Computed values

* reaction Rh(CH2CHCH2)(CO)2* → Rh(CH2CHCH2)(CO)* + CO* on Si-terminated MnP-type RhSi(011) (axes b < a < c) precovered with 3.8 N(CH3)2 per nm², 1.58 nm² cell: harmonic transition-state theory on optB88-vdW//rev-vdW-DF2 (remark: the same calculation in rev-vdW-DF2 missed its lab check on clean surfaces' barriers; may be too fast, as any rise to the separated fragments isn't counted) log10(k1/s⁻¹), forward step, T = 200 °C 4.6, log10(k1/s⁻¹), forward step, T = 300 °C 6.1, log10(k1/s⁻¹), forward step, T = 400 °C 7.1, log10(reaction probability per collision from the gas) at 300 °C, site blocking by the layer ignored 0.0
* the reaction SiF3N(CH3)2* → SiF2N(CH3)2* + F* on Co/Si-terminated CoSi2(110): harmonic transition-state theory on r2SCAN+rVV10//rev-vdW-DF2 (remark: the same calculation in rev-vdW-DF2 missed its lab check on barriers; the saddle is mainly another motion than the bond's breaking) log10(k1/s⁻¹), forward step, T = 200 °C 6.0, log10(k1/s⁻¹), forward step, T = 300 °C 7.0, log10(k1/s⁻¹), forward step, T = 400 °C 7.7, log10 of the reverse reaction rate per site in s⁻¹ at unit coverages and 300 °C 2.0, log10 γ at 300 °C, γ = reaction probability per gas-surface collision -4.8
* reaction CpH* → (Cp)* + H* on Mo/Si-terminated tetragonal MoSi2(110): harmonic transition-state theory on RPBE//rev-vdW-DF2 (remark: the barrier may be too low, as DFT didn't follow the whole path) log10(k1/s⁻¹), forward step, T = 200 °C 4.2, log10(k1/s⁻¹), forward step, T = 300 °C 5.9, log10(k1/s⁻¹), forward step, T = 400 °C 7.1, log10 of the reverse reaction rate per site in s⁻¹ at unit coverages and 300 °C 8.5, log10 γ at 300 °C, γ = reaction probability per gas-surface collision -9.3
* Br-loss step SiH3Br* → SiH3* + Br* on the ScSi(010) slab (Sc/Si-terminated, bulk cell edges c < a < b): harmonic transition-state theory on optB88-vdW//rev-vdW-DF2 (remark: the same calculation in rev-vdW-DF2 missed its lab check on barriers; the saddle has no imaginary mode on a rigid slab; it probably has a faster way to split; the saddle is mainly another motion than the bond's breaking) log10(k1/s⁻¹), forward step, T = 200 °C 12.1, log10(k1/s⁻¹), forward step, T = 300 °C 12.2, log10(k1/s⁻¹), forward step, T = 400 °C 12.2, log10 of the reverse reaction rate per site in s⁻¹ at unit coverages and 300 °C 0.4, log10 γ at 300 °C, γ = reaction probability per gas-surface collision 0.0
* decomposition of adsorbed CH3C(O)2CHC(C)O to adsorbed CH3C(O)O and adsorbed CHC(C)O on the Ir(100) surface: harmonic transition-state theory on r2SCAN+rVV10//rev-vdW-DF2 (remark: the same calculation in rev-vdW-DF2 missed its lab check on barriers) log10(k1/s⁻¹), forward step, T = 200 °C 4.5, log10(k1/s⁻¹), forward step, T = 300 °C 6.1, log10(k1/s⁻¹), forward step, T = 400 °C 7.3, log10 of the reverse reaction rate per site in s⁻¹ at unit coverages and 300 °C -2.3
* I2* → 2 I* on Ni/Si-terminated NiSi(111) with 13.0 O atoms per nm² preadsorbed, 1.16 nm² cell: harmonic transition-state theory on rev-vdW-DF2 (remark: this method missed its lab check on clean surfaces' barriers; the surface itself rearranges; the layer rearranges into a lower form than its reference; an adsorbed state may be short-lived; the layer has a lower arrangement that the search missed; counts from the reactant's rearranged layer; the top may be too high, as its layer is in a higher form than the reactant's; may include a further rebuilding of the surface; only an estimate, as no saddle converged) log10(k1/s⁻¹), forward step, T = 200 °C 10.3, log10(k1/s⁻¹), forward step, T = 300 °C 10.7, log10(k1/s⁻¹), forward step, T = 400 °C 10.9
* the reaction Ru(tmm)(CO)3* → Ru(CO)3* + tmm* on Ru(10-15) precovered with 2.4 tmm per nm², 1.69 nm² cell, tmm: trimethylenemethane: harmonic transition-state theory on r2SCAN+rVV10//rev-vdW-DF2 (remark: the same calculation in rev-vdW-DF2 missed its lab check on clean surfaces' barriers; a ligand is bound by another atom than usual; the barrier may be far too high, as the path may not begin at the reactant's lowest pose; may be too fast, as any rise to the separated fragments isn't counted) log10(k1/s⁻¹), forward step, T = 200 °C 8.5, log10(k1/s⁻¹), forward step, T = 300 °C 9.6, log10(k1/s⁻¹), forward step, T = 400 °C 10.4
* the reaction Ru(dmbd)* → Ru* + dmbd* on Al/Ru-terminated RuAl(110), dmbd: 2,3-dimethylbutadiene: harmonic transition-state theory on optB88-vdW//rev-vdW-DF2 (remark: the same calculation in rev-vdW-DF2 missed its lab check on barriers; a much lower path may exist; DFT didn't follow the whole path) log10(k1/s⁻¹), forward step, T = 200 °C -1.8, log10(k1/s⁻¹), forward step, T = 300 °C 0.3, log10(k1/s⁻¹), forward step, T = 400 °C 1.9, log10 of the reverse reaction rate per site in s⁻¹ at unit coverages and 300 °C 3.3
* decomposition of adsorbed Mo(PF2)(PF3)3 to adsorbed Mo(PF2)(PF3)2 and adsorbed PF3 on the Mo(110) surface: harmonic transition-state theory on RPBE//rev-vdW-DF2 (remark: no saddle, as the path falls straight to the products) log10(k1/s⁻¹), forward step, T = 200 °C 11.5, log10(k1/s⁻¹), forward step, T = 300 °C 11.9, log10(k1/s⁻¹), forward step, T = 400 °C 12.1, log10 of the reverse reaction rate per site in s⁻¹ at unit coverages and 300 °C 7.7
* MoF6* → MoF5* + F* over Si-terminated Mo3Si(110) in the presence of 5.9 CH3 per nm², 1.35 nm² cell: harmonic transition-state theory on RPBE//rev-vdW-DF2 (remark: the layer rearranges into a higher form than its reference, and a lower one may exist; DFT didn't follow the whole path; may be too fast, as any rise to the separated fragments isn't counted) log10(k1/s⁻¹), forward step, T = 200 °C -0.5, log10(k1/s⁻¹), forward step, T = 300 °C 1.6, log10(k1/s⁻¹), forward step, T = 400 °C 3.0
* elementary step CH3N(C)CH2C(CH3)O* + O* → CH3N(C)CH2C(CH2)O* + OH* on Ni(111): harmonic transition-state theory on RPBE//rev-vdW-DF2 (remark: the barrier may be too low, as DFT didn't follow the whole path) common logarithm of the rate constant of the forward reaction in s⁻¹ per site, at 200 °C and unit coverages 8.9, common logarithm of the rate constant of the forward reaction in s⁻¹ per site, at 300 °C and unit coverages 9.6, common logarithm of the rate constant of the forward reaction in s⁻¹ per site, at 400 °C and unit coverages 10.2, log10 of the reverse reaction rate per site in s⁻¹ at unit coverages and 300 °C 8.7
* CHOH(a) → HCO(a) + H(a) on the Al-terminated (10-11) face of Ni2Al3: harmonic transition-state theory on RPBE//rev-vdW-DF2 log10(k1/s⁻¹), forward step, T = 200 °C 5.8, log10(k1/s⁻¹), forward step, T = 300 °C 7.0, log10(k1/s⁻¹), forward step, T = 400 °C 7.9, log10 of the reverse reaction rate per site in s⁻¹ at unit coverages and 300 °C -5.4